Computed values

Compound & System & Method & Remark & ΔBE(F 1s) vs. F bonded to W in WF$_6$(g) (adsorbate-free surface work function Φ added) [eV] & F 1s BE shift, initial-state part (adsorbate-free surface WF added, reference: F bonded to W in gas-phase WF$_6$) [eV] & F 1s BE shift due to final-state effects, referenced to F bound to W in WF$_6$ vapor (WF of the adsorbate-free surface added to the BE) [eV] \\
\hline
bare Al(111) & F atom (bonded to 2 Al of the surface; one of 2 alike) of the adsorbed product of the step WF5* → WF4* + F* (earlier: WF6 dissociates at its bond to F), coverage 0.91 per nm² & r2SCAN ΔSCF on r2SCAN+rVV10 geometries & not checked against measurements; not fully relaxed in its magnetic state; may be in another magnetic state; the product may have lower forms & -3.43 & -1.07 & -2.36 \\